compound	case	method	remark	¹⁷O C_Q [MHz]
amorphous oxide with a metal composition of In:Ga:Zn = 2:3:1	O atom (bonded to 2 In and 1 Ga; 3.13 Å from the defect) at an O vacancy (charge +2; the missing O was bonded to 1 In and 2 Ga; nearest metals Ga at 1.9 Å, Ga at 2.3 Å, In at 2.5 Å, In at 3.0 Å and Ga at 3.2 Å)	HSE06 on r2SCAN geometries	such values missed their lab check; a learned potential made the glass	5.45